DFT results

Task: estimate the harmonic transition-state theory on r2SCAN+rVV10//rev-vdW-DF2 result for the step in which adsorbed Ir(CH₂CHCH₂) and adsorbed O react to give adsorbed Ir(CH₂CHCH) and adsorbed OH on Ir(100) (remark: the same calculation in rev-vdW-DF2 missed its lab check on barriers).
Answer: base-10 logarithm of the per-site forward rate constant in s⁻¹ at 200 °C and unit coverages 6.3, base-10 logarithm of the per-site forward rate constant in s⁻¹ at 300 °C and unit coverages 7.5, base-10 logarithm of the per-site forward rate constant in s⁻¹ at 400 °C and unit coverages 8.2 and log10 of the site-normalized backward rate constant in s⁻¹ at unit coverages, 300 °C 4.2

Q: What does harmonic transition-state theory on r2SCAN+rVV10//rev-vdW-DF2 give for the reaction Rh(C2H4)2(acac)* → Rh(C2H4)2* + acac* on Rh(211) precovered with 1.7 acac per nm² (1.78 nm² cell, acac: acetylacetonate) (remark: the same calculation in rev-vdW-DF2 missed its lab check on clean surfaces' barriers; a lower path may have been missed; DFT didn't follow the whole path; the slab's lower magnetic state isn't used; may be too fast, as any rise to the separated fragments isn't counted)?
A: The log10(kf/s⁻¹) at 200 °C is 8.3, the log10(kf/s⁻¹) at 300 °C is 9.4 and the log10(kf/s⁻¹) at 400 °C is 10.1.

Task: estimate the harmonic transition-state theory on optB88-vdW//rev-vdW-DF2 result for the reaction Al(CH3CH(CH2)CH3)(CH3O)* → Al(CH3O)* + CH3CH(CH2)CH3* on Al-terminated D023-ZrAl3(110) (remark: the same calculation in rev-vdW-DF2 missed its lab check on barriers).
Answer: log10(kf/s⁻¹) at 200 °C 3.0, log10(kf/s⁻¹) at 300 °C 4.8, log10(kf/s⁻¹) at 400 °C 6.0 and log10 of the site-normalized backward rate constant in s⁻¹ at unit coverages, 300 °C 11.2

Q: What does harmonic transition-state theory on optB88-vdW//rev-vdW-DF2 give for the reaction TiI4* → TiI3* + I* on Al-terminated γ-TiAl(110) precovered with 8.8 CH3 per nm² (slab area 1.37 × 10⁻¹⁴ cm² per cell) (remark: the same calculation in rev-vdW-DF2 missed its lab check on clean surfaces' barriers; the surface itself rearranges; the layer rearranges into a lower form than its reference; the layer has a lower arrangement that the search missed; counts from the reactant's rearranged layer; the search may have missed a lower arrangement of the layer; may include a further rebuilding of the surface; the layer is metastable; may be too fast, as any rise to the separated fragments isn't counted; DFT didn't follow the whole path)?
A: The log10(kf/s⁻¹) at 200 °C is 6.7, the log10(kf/s⁻¹) at 300 °C is 7.6 and the log10(kf/s⁻¹) at 400 °C is 8.3.

Q: What does harmonic transition-state theory on RPBE//rev-vdW-DF2 give for the reaction Cu(hfac)* → Cu* + hfac* on Al/Cu-terminated θ-CuAl2(101) (hfac: hexafluoroacetylacetonate) (remark: the saddle has no imaginary mode on a rigid slab; the surface itself rearranges; the barrier may be far too high, as the path may not begin at the reactant's lowest pose)?
A: The log10(kf/s⁻¹) at 200 °C is 10.0, the log10(kf/s⁻¹) at 300 °C is 10.5 and the log10(kf/s⁻¹) at 400 °C is 10.9.

Q: What does harmonic transition-state theory on rev-vdW-DF2 give for the elementary step Ti(CH₃)Cl₃* + AlH₂* → Ti(CH₃)Cl₂* + AlH₂Cl* on Al-terminated Al₃Ti(110) (remark: this method missed its lab check on barriers)?
A: The base-10 logarithm of the per-site forward rate constant in s⁻¹ at 200 °C and unit coverages is 8.8, the base-10 logarithm of the per-site forward rate constant in s⁻¹ at 300 °C and unit coverages is 9.5, the base-10 logarithm of the per-site forward rate constant in s⁻¹ at 400 °C and unit coverages is 10.0 and the log10 of the site-normalized backward rate constant in s⁻¹ at unit coverages, 300 °C is 10.0.

Task: estimate the harmonic transition-state theory on rev-vdW-DF2 result for the reaction Ru(C6H6)(chd)* + O* → Ru(cyclo[CH2CHCHCHCHCH])(C6H6)* + OH* on Ru(10-11) (chd: 1,3-cyclohexadiene) (remark: this method missed its lab check on barriers).
Answer: base-10 logarithm of the per-site forward rate constant in s⁻¹ at 200 °C and unit coverages -8.0, base-10 logarithm of the per-site forward rate constant in s⁻¹ at 300 °C and unit coverages -4.1 and base-10 logarithm of the per-site forward rate constant in s⁻¹ at 400 °C and unit coverages -1.4

Q: What does harmonic transition-state theory on optB88-vdW//rev-vdW-DF2 give for H loss from SiH₄* to give SiH₃* and H* on the Si-terminated (210) facet of HfSi (axis convention b < c < a) (remark: the same calculation in rev-vdW-DF2 missed its lab check on barriers)?
A: The log10(kf/s⁻¹) at 200 °C is 11.4, the log10(kf/s⁻¹) at 300 °C is 11.8, the log10(kf/s⁻¹) at 400 °C is 12.0, the log10 of the site-normalized backward rate constant in s⁻¹ at unit coverages, 300 °C is 11.7 and the log10 of the probability of reaction per surface impingement from the gas at 300 °C is 0.0.